{"formula": "W2Ta", "sg": "P-3m1, trigonal", "case": "(10-10) surface plane, 15.8 Å film", "xc": "r2SCAN meta-GGA", "electronic density of states near the Fermi level (within about 0.2 eV) [states/eV per atom]": 0.669}
{"formula": "LiBiI4", "sg": "Imma", "xc": "r2SCAN meta-GGA", "mass per unit volume [g/cm3]": 5.109, "average nearest-neighbor distance [angstrom]": 3.045, "a [angstrom]": 8.630, "unit-cell parameter b [angstrom]": 8.847, "c-axis lattice parameter [angstrom]": 12.32, "average distance from Li to its 6 nearest neighbors [angstrom]": 3.033}
{"formula": "ordered In0.5Ga0.5Se", "sg": "P6_3mc, hexagonal", "case": "ultrathin sheet, 3 layers", "xc": "PBE+D3(BJ)", "cleavage energy [J m⁻²]": 0.3}
{"formula": "YPbPS", "sg": "P4/mmm, tetragonal", "case": "neutral sulfur self-interstitial (S_i), 32-atom cell", "xc": "DFT-LDA", "electronic density of states near the Fermi level (within about 0.4 eV) [states/eV per atom]": 0.082}
{"formula": "TaWS2Se2", "sg": "P3m1", "case": "neutral Ta vacancy, 24-atom cell, from the pure elements", "xc": "r2SCAN+rVV10", "defect formation enthalpy ΔH_f [eV]": 4.6}
{"formula": "marcasite-type RuP2", "case": "(100) surface plane, 12.8 Å film", "xc": "HSE06 hybrid DFT", "calculated electronic band gap [eV]": 0.0, "expt.": "bulk RuP2 (Pnnm): optical gap 0.8 eV (300 K, direct)"}
{"formula": "MgZnSnO4", "sg": "Imma, orthorhombic", "xc": "PW91", "ΔE_mix vs. Fd-3m Zn2SnO4 and Fd-3m Mg2SnO4 [meV/atom]": -1.675}
{"formula": "Ti3SnS8", "case": "bismuth replacing titanium (BiTi) in a sheet, 1 in 9", "xc": "r2SCAN meta-GGA", "substitutional energy [eV]": 4.5}
{"formula": "NiCu5", "sg": "P2/m, monoclinic", "case": "(001) surface plane, 18.7 Å film", "xc": "DFT (PBE)", "electronic density of states near the Fermi level (within about 0.2 eV) [states/eV per atom]": 0.478}
{"formula": "CdHg2ZnS4", "sg": "Cm", "xc": "MACE-MPA-0 (machine-learned potential)", "volume [Å3/atom]": 25}
{"formula": "SnPtS2Se2", "sg": "P2/m, monoclinic", "xc": "GLLB-SC", "average electron effective mass [m₀]": 0.58}
{"formula": "PbCdTe2", "sg": "R-3m", "xc": "PET-MAD-S 1.6 (machine-learned potential)", "G_Hill [GPa]": 17.73, "Young's modulus E in the Hill approximation [GPa]": 46.83, "elastic constant C11 [GPa]": 65.40, "elastic constant C12 [GPa]": 33.65, "elastic constant C13 [GPa]": 32.37, "elastic constant C33 [GPa]": 63.36}